{"formula": "fluorite-type LaH2", "sg": "Fm-3m", "xc": "revPBE+D3", "lattice parameter along the a axis [Å]": 5.582, "expt.": "a = 5.667 Å (fluorite, X-ray diffraction)"}